Calculated properties

[PBEsol on HSE06 geometries] baddeleyite-type hafnium oxide, fluorine–barium defect pair (F_i–Ba_Hf), charge 0, spin 1/2, about C1 symmetry, nucleus: O with 3 Hf at 2.05 to 2.16 Å and 1 O at 2.33 Å, 2.33 Å from the atom with the most spin (remark: a lower, rearranged state exists): ¹⁷O isotropic hyperfine coupling constant = -20.1 MHz, anisotropic ¹⁷O hyperfine coupling constant b (A∥ = a + 2b) = -32.1 MHz, e²qQ/h for ¹⁷O = -2.60 MHz, Voronoi atomic spin population ρ = 0.205 electrons